We ran GW (G0W0 from HSE06) on Al5PAs4 (space group I-4m2) and found that its computed band gap is 1.95 eV.
We ran HSEsol on HfZrSi$_{2}$O$_{8}$ (space group No. 82) ((001) plane strained biaxially by +1.2%) and found that its computed band gap is 5.92 eV.